DFT results

crystal & space group & system & theory & remark & volume per atom [Å³ per atom] \\
\hline
BiC3LuN6 & R3 & (0001) biaxial strain, ε = +2% & PBEsol & - & 16.8 \\
AgAl4 & R-3m & uniaxial strain ε = -3.6% along [1-100] & r2SCAN & - & 16.0 \\
AuNbRhZn & I-4m2 & - & PET-OMat-S (machine-learned potential) & - & 15.9 \\
Sc2TaMn & Imm2 & - & PBEsol & - & 17.9 \\
HfNO2Sc & I212121 & (001) biaxial strain, ε = +1% & HSE06 & - & 12.3 \\
Cu2Fe3Ni3 & Cmmm & - & HSE12s & doubtful: the cell isn't fully relaxed & 12.9 \\
CrZn & P4/mmm & - & PBEsol & not the ground state; doubtful & 12.1 \\
Nb2TaSiGe5 & C2 & -1.2% biaxial strain in the (001) plane & PBEsol & - & 15.3 \\
Cd4S3Te3Zn2 & Cm & (001) biaxial strain, ε = -1% & r2SCAN & - & 27.4 \\
Ba2UCdO6 & Fm-3m & - & MACE-MPA-0 (machine-learned potential) & - & 16.8 \\
InGaPSb & P2221 & - & optPBE-vdW & - & 28.5 \\
Y3Ni2MnAl3 & P-62m & - & MACE-MPA-0 (machine-learned potential) & - & 19.0 \\